Computed values

* Pd5Zr3 (space group No. 123), +1.5% uniaxial strain along [110]: r²SCAN density of states within about 0.2 eV of the Fermi energy 0.497 states/eV per atom, strain-induced change in total energy 2.480 meV per atom, uniaxial stress (tension positive) 3.050 GPa
* CrNbO6Sr2 (space group No. 225), spins ferromagnetic: HSE magnetic moment per atom 0.3 Bohr magnetons per atom
* Se3Sn2Sr (space group No. 71), -2.4% uniaxial strain along [010]: r²SCAN cell volume per atom 28 Å3/atom
* O6SnSr2Zr (space group No. 225): HSE calculated Eg^dir 5.882 eV
* ordered HgSn0.5Si0.5P2 (space group No. 39): GGA-PBEsol cell volume per atom 23 Å3/atom
* Li2ZnGeS4 (space group Fmm2): HSE calculated VBM–CBM gap 3.4 eV [experiment: Li2ZnGeS4 (α, orthorhombic): band gap = 4.07 eV]
* C14H24N2NiO15P4 (space group C2/c), +2% biaxial strain in the (001) plane, other dimensions held: r²SCAN magnetic moment per atom 0.0 Bohr magnetons per atom
* ordered Ge1.5Si0.5C (space group No. 1), at 5 GPa: AM05 density of states within about 0.2 eV of the Fermi energy 0.087 states/eV per atom
* La2Pt3RhSn4 (space group No. 115): r²SCAN calculated density 10.62 g/cc, average nearest-neighbor distance ⟨dNN⟩ 2.814 Å, a-axis length 4.572 Å, c-axis lattice parameter 10.77 Å, average distance from the Sn site to its first coordination shell 2.666 Å
* Al3Co6MoTa2 (space group No. 123): mBEEF calculated VBM–CBM gap 0.0 eV
* Cr2F7K (space group No. 65): r²SCAN (remark: not the ground state) calculated density 3.577 g/cc, average nearest-neighbor distance ⟨dNN⟩ 1.997 Å, a-axis length 6.157 Å, unit-cell edge length b 10.91 Å, c-axis lattice parameter 3.814 Å, ⟨dNN⟩ (Cr site, 7-fold coordination) 2.011 Å
* Te3Y8 (space group No. 166): GGA-PBEsol density of states within about 0.4 eV of the Fermi energy 1.119 states/eV per atom
* C6H2B2Cl2O4 (space group No. 2), at 2 GPa: HSE06+D3 calculated Eg^dir 4.511 eV
* ordered Hg0.5Mg0.5Se0.5Te0.5 (space group No. 156): SOGGA cell volume per atom 31 Å3/atom
* C4NTi4W (space group No. 166): rSCAN density of states within about 0.2 eV of the Fermi energy 0.330 states/eV per atom
* CH3F (space group No. 14): HSE06+BSE Eb (lowest direct exciton) 3.435 eV, E_opt (first bright exciton) 7.329 eV, refractive index n at 589 nm with electron-hole interaction 1.438
* CGe3Sn4 (space group No. 156), +5.4% shear strain between [0001] and [1-100]: PET-OMat-S (machine-learned potential) strain-induced change in total energy 5.466 meV per atom, tangential stress 1.194 GPa
* Hf2Fe2Ir4CoNi3Ga4 (space group Fmm2): GGA-PBEsol E_form -0.5 eV per atom
* NaO2I (space group C2/c): HSEsol onset of the high-absorption region (α ≥ 10/μm) 2.836 eV, reflectance R at λ = 589 nm 18.00 %, real refractive index (589 nm) 2.472, k (589 nm) 0.056, real refractive index (193 nm) 1.804, k (193 nm) 0.970
* HfLu2O6Sr (space group No. 148), -2% biaxial strain in the (0001) plane: HSE calculated VBM–CBM gap 5.9 eV
* Lu2PN2 (space group I4/mmm): DFT-LDA lowest optical-branch frequency at the BZ center (negative for an imaginary mode) 77.93 cm^-1
* Ba3MnSb2O6 (space group P-3m1), at 9 GPa: HSE12s max. atomic spin moment ms 4.500 μB
* Mg2Cd6S5Se3 (space group P3m1): GGA-PBEsol directionally averaged hole effective mass (harmonic mean) 0.366 m0
* AgCl6FrKLa (space group No. 216): GGA-PBEsol electron band mass 0.44 m0
* CuGa2Hf (space group No. 63): GGA-PBEsol E_form -0.4 eV per atom
* AlGaInSb3 (space group No. 8), +1.5% uniaxial strain along [001]: SevenNet-0 (machine-learned potential) lowest optical-branch frequency at the BZ center (negative for an imaginary mode) 48.70 cm^-1
* Cu3Nb2Ti4 (space group No. 164): GGA-PBEsol cell volume per atom 15 Å3/atom
* InGa3As3Sb (space group P3m1), on the lattice of InGa3P3Sb: GGA-PBEsol C44 25.46 GPa, polycrystalline Poisson's ratio ν (Hill average) 0.337, vL (polycrystal) 4.647 km s⁻¹, S-wave velocity of the polycrystalline material 2.302 km s⁻¹, ΘD (elastic) 268.8 K
* perovskite GeMgO3 (space group No. 62): AM05 (remark: doubtful) directionally averaged hole effective mass (harmonic mean) 1.576 m0
* SSiZr (space group No. 129), -3% biaxial strain in the (110) plane: vdW-DF strain-induced change in total energy 29.08 meV per atom, average in-plane stress (tensile positive) -9.346 GPa
* Au6HfMn (space group No. 12), +3.6% uniaxial strain along [010]: HSE cell volume per atom 18 Å3/atom
* CoGe2Hf2NiSi2 (space group No. 1), P1 order with 38% unlike pairs: optPBE-vdW (remark: doubtful: it includes the strain energy of another functional's geometry) configurational energy relative to the ordered Pm structure containing 75% unlike pairs -5.792 meV per atom